Simulation summary

Compound & Symmetry & measured & Theory & Result \\
\hline
LaCo$_3$ & No. 166 & - & DFT-r2SCAN & La 5d PDOS at E$_F$ (states/eV/La atom) 0.73; La 4f PDOS at E$_F$ (states/eV/La atom) 0.064; Co 3d PDOS at E$_F$ (states/eV/Co atom) 0.64 \\
Pr$_3$NiGa$_{10}$ & No. 47 & - & DFT-r2SCAN & rigidity modulus 58.1 GPa; Young's modulus 142 GPa; Poisson's ratio 0.22; density 7.05 g/cm^3; bulk modulus 83.1 GPa; universal anisotropic index 0.08 \\
Rh$_3$Pt$_3$Zn$_2$ & No. 47 & - & DFT-r2SCAN & real dielectric function ε$_1$(633 nm) -24; imaginary part of the dielectric constant at a wavelength of 633 nm 23 \\
LuBe13 & Fm-3c & density 3.681 g/cm³ (X-ray density) & DFT-r2SCAN & rigidity modulus 133 GPa; Young's modulus 288 GPa; Poisson's ratio 0.08; density 3.77 g/cm^3; bulk modulus 115 GPa; universal anisotropic index 0.06 \\
Mn$_2$MoGe & No. 139 & - & DFT-r2SCAN & normalized volume derivative of the magnetic moment, (V/M)(dM/dV) 0.98; bulk modulus 131 GPa \\
K$_2$Cu$_3$As$_4$O$_{12}$ & No. 12 & - & r2SCAN shifted to the HSE06 gap & n$_∞$ 1.83; clamped-ion dielectric permittivity ε(∞) 3.35; real part of the complex refractive index at 589 nm 1.88; long-wavelength birefringence 0.175; birefringence (λ = 589 nm) 0.207; V-number 24 \\
La$_5$Pb$_3$S & No. 193 & - & DFT-r2SCAN & formation energy from the elements -1.22 eV/atom \\
CeBr$_2$Cl & No. 11 & - & r2SCAN+U & m$_h$* along b 12 m_0 \\
Ca$_2$AgAl & No. 11 & - & DFT-r2SCAN & elastic tensor component C$_{44}$ 25.3 GPa; elastic tensor component C$_{55}$ 12.9 GPa; elastic tensor component C$_{66}$ 14.6 GPa; elastic tensor component C$_{15}$ 2.9 GPa; elastic tensor component C$_{25}$ -0.4 GPa; elastic tensor component C$_{35}$ -6.8 GPa \\
Ba$_8$PtAs$_2$ & No. 12 & - & DFT-r2SCAN & bare plasma frequency ω$_{pl}$ 1.30 eV; root-mean-square Fermi velocity 2.07 ×10⁵ m/s; λ × ρ$_0$ 65.2 ×10⁻¹⁶ Ω m²; smallest intraband plasma frequency 1.00 eV; ħω_p (max) 1.56 eV; resistivity–mean free path product along the best axis 48.5 ×10⁻¹⁶ Ω m² \\
Ce$_3$Pu$_2$O$_9$ & No. 119 & - & r2SCAN+U & atomic volume 14.6 Å^3/atom \\
Mg$_2$Ga$_2$Se$_4$S & No. 164 & - & r2SCAN+rVV10 & electron band mass 0.17 m_0 \\
LaMnGa$_6$ & No. 123 & - & DFT-r2SCAN & magnitude of the Mn quadrupole coupling constant 28.4 MHz; maximum manganese nuclear quadrupole resonance (NQR) frequency 8.52 MHz \\
MgHfTeO$_6$ & No. 163 & - & r2SCAN shifted to the HSE06 gap & ordinary refractive index at 589 nm 1.97; n$_c$(589 nm) 1.84 \\
Ba$_3$Pt$_2$Bi$_3$ & No. 63 & - & r2SCAN+rVV10 & density of states at the Fermi level 0.37 per eV per atom \\
Rb$_5$AgP$_2$ & No. 194 & - & r2SCAN+rVV10 & atomic volume 35.9 Å^3/atom \\
TaFeRuIr & No. 47 & - & DFT-r2SCAN & reflectance trough wavelength 650 nm; reflectance at the dip 52 % \\
Zr4C2Te & R-3m & - & DFT-r2SCAN & occupation n_4d per Zr atom 2.9; occupation n_2p per C atom 3.3; carbon 2p band centre (filled states only, Fermi level at zero) -3.31 eV; occupation n_5s per Te atom 1.7; tellurium 5s band centre (filled states only, Fermi level at zero) -12.49 eV; occupation n_5p per Te atom 4.4 \\
TaCoAl & P-62m & - & DFT-r2SCAN & avg. Bader charge (Ta) 0.85 e; avg. Bader charge (Co) -2.31 e; avg. Bader charge (Al) 1.46 e \\
Rb$_4$Cd$_3$SnCl$_{12}$ & No. 229 & - & r2SCAN+rVV10 & E above hull 35 meV/atom; cohesive energy 3.09 eV/atom; density 3.50 g/cm^3; formation energy E$_f$ calculated with spin–orbit coupling (SOC) -1.757 eV/atom \\
RbNaAgCl$_3$ & No. 11 & - & r2SCAN+rVV10 shifted to the HSE06 gap & n$_∞$ 1.68; clamped-ion dielectric permittivity ε(∞) 2.84; real part of the complex refractive index at 589 nm 1.71; long-wavelength birefringence 0.016; birefringence (λ = 589 nm) 0.017; V-number 36 \\
Pd$_6$AuSn & No. 123 & - & DFT-r2SCAN & bare plasma frequency ω$_{pl}$ 4.71 eV; root-mean-square Fermi velocity 4.49 ×10⁵ m/s; λ × ρ$_0$ 11.1 ×10⁻¹⁶ Ω m²; smallest intraband plasma frequency 4.65 eV; ħω_p (max) 4.74 eV; resistivity–mean free path product along the best axis 10.5 ×10⁻¹⁶ Ω m² \\
Ba4Mg3 & I4/mmm & - & DFT-r2SCAN & avg. Bader charge (Ba) 0.66 e; avg. Bader charge (Mg) -0.88 e \\
LaYRhGe & No. 38 & - & DFT-r2SCAN & ρλ figure of merit along the worst transport axis 29.9 ×10⁻¹⁶ Ω m² \\
Rb$_8$Pt$_3$O$_8$ & No. 12 & - & r2SCAN+rVV10 & E above hull 79 meV/atom; cohesive energy 3.65 eV/atom; density 5.22 g/cm^3; formation energy E$_f$ calculated with spin–orbit coupling (SOC) -1.135 eV/atom \\
Ti$_2$TaSe$_6$ & No. 162 & - & r2SCAN+rVV10 & ε$_2$^inter(0.5 eV) 13; ε$_2$^inter(0.75 eV) 11; ε$_2$^inter(1 eV) 13; ε$_2$^inter(1.25 eV) 14; ε$_2$^inter(1.5 eV) 15; ε$_2$^inter(2 eV) 7.9 \\
Mg6NbGa12 & R-3 & - & DFT-r2SCAN & formation energy from the elements -0.06 eV/atom \\
6H-Ba$_3$CaIr$_2$O$_9$ & No. 15 & - & DFT-HSE06 & calculated energy band gap 1.00 eV \\
Nb$_4$BTe$_5$ & No. 12 & - & DFT-r2SCAN & density of states at the Fermi level 0.29 per eV per atom \\
LaIrPtGa$_2$ & No. 129 & - & DFT-r2SCAN & calculated band gap with SOC 0.00 eV \\
Li5Cr2V3O10 & P-1 & - & r2SCAN+U & shortest V–O distance 1.92 angstrom; shortest Cr–O distance 1.94 angstrom; shortest Li–O distance 1.98 angstrom \\
HfMn$_6$Ga$_6$ & No. 44 & - & DFT-r2SCAN & rigidity modulus 68.9 GPa; Young's modulus 166 GPa; Poisson's ratio 0.20; density 7.90 g/cm^3; bulk modulus 91.8 GPa; universal anisotropic index 0.14 \\